Task: estimate the ωB97M-V/C-PCM//B3LYP-D4 with no outer waters result for the aqueous equilibrium [ReO3(OH)(H2O)] + H3PO4 ⇌ [ReO3(H2PO4)(H2O)2] (ligand, in any protonation state: phosphate) (remark: not checked against measurements, and ωB97M-V/SMD's mean absolute error on binding constants is 9.3 log units).
Answer: log K at 25 °C -0.4

Q: What does transition-state theory on r²SCAN+rVV10 give for the reaction CH3* → CH2* + H* (decomposition of an adsorbed fragment; the group's H moves to a surface Ga atom that is two bonds from its site, and its C atom bonds to a surface Sb atom that is bonded to its site) at two bonded surface atoms (Ga-CH3 and Sb-H) on otherwise clean GaSb(110) surface (cell cross-section 1.58 nm² parallel to the surface) (remark: this method missed its lab check on barriers; a structure isn't fully relaxed)?
A: The log10 of the rate constant in s⁻¹ at 400 °C is -9.9, the log10 of the rate constant in s⁻¹ at 550 °C is -5.7 and the log10 of the rate constant in s⁻¹ at 700 °C is -2.8.

Task: estimate the rev-vdW-DF2//r²SCAN+rVV10 result for the ligand transfer F* + Ga(CH3)3 → CH3* + GaF(CH3)2, which hands CH3 to a top In atom (originally bonded to 6 F) on InF3 surface with (01-12) orientation (simulation cell with a 1.17 nm² cross-section parallel to the surface) (remark: not checked against measurements; a ligand has nearly transferred in the adsorbed state).
Answer: pre-reaction adsorption energy, negative for a bound state -1.27 eV

Q: What does LC-ωPBE-D3(BJ)/SMD//B3LYP-D4 give for the Zr-O bond-breaking step in the wet etch of Zr(OSiH3)2(OH)-OSiH3 (cluster model of Zr silicate) by aqueous H2O2 (O-O bond retained) (3 additional explicit water molecules, 1 M etchant, pathway in which the metal first binds the incoming group) (remark: this method missed its lab check; the change with temperature is unreliable; the metal has fewer neighbors than in many solids, so may react far more easily than its film; the metal may hold too few waters; ωB97M-V's barriers on metals are below measured ones; forms with a further bridge, which can be much lower, were left out)?
A: The log10(k_Eyring/s⁻¹) per bond at 80 °C with 1 mol/L etchant is 7.3.

Task: estimate the r²SCAN-D4//ωB97X-D3(BJ) result for gaseous Ru(C2H4)(CO)4 (name: tetracarbonyl(ethylene)ruthenium) (remark: not checked against measurements).
Answer: adiabatic electron affinity (optimised anion fragmented but still loosely held together) 0.99 eV and negative-ion vertical detachment energy (ion made up of loosely held fragments) 2.62 eV

Q: What does r2SCAN meta-GGA give for the rearranged defect that replaces one Ti with B in TiSi2 in Cmcm (remark: not checked against measurements)?
A: The relative formation energy of B (most stable site = 0) under extreme Ti-rich conditions, at which a native defect forms at no energy cost is 4.25 eV, the relative formation energy of B (most stable site = 0) under extreme Si-rich conditions, at which a native defect forms at no energy cost is 0.60 eV and the formation energy relative to the most stable B site, at the midpoint of the chemical potential range is 2.43 eV.

Task: estimate the HSE06 on r²SCAN geometries result for an In atom (bonded to 5 O and 1 H; to 6 O without the defect; 1.99 Å from the defect) at an O vacancy holding two H (charge +2; as one H on metal and a hydroxyl; the missing O was bonded to 2 In, 1 Ga and 1 Zn; nearest metals Zn at 2.0 Å, In at 2.2 Å, In at 2.3 Å, Ga at 2.5 Å and In at 3.4 Å) in amorphous In-Ga-Zn oxide (In:Ga:Zn = 1:2:1) (remark: such values missed their lab check, which had only other elements; a learned potential made the glass).
Answer: ¹¹⁵In NQCC (C_Q) 172 MHz

Q: What does HSE06 ΔSCF on r²SCAN+rVV10 geometries give for a Cl atom (bonded to 2 Zr of the surface) of reacted SiMe2Cl2 (split into C2H6ClSi (on O and Zr) and Cl (on Zr)) on bare m-ZrO2(-111) surface (areal coverage of 0.75 per square nanometer) (remark: not checked against measurements; other products may be lower)?
A: The core-level Cl 2p3/2 binding-energy shift (relative to Cl bonded to Si in gaseous SiMe2Cl2) is -2.44 eV.